Simulation summary

When MgCp2 adsorbed on Ge(100)-(2×1), with one H on each dimer atom (coverage 0.78 per nm², intact) is calculated with r²SCAN+rVV10, the shortest adsorbate-surface Mg(ads)···H(surf) contact (non-bonded) is 3.21 Å.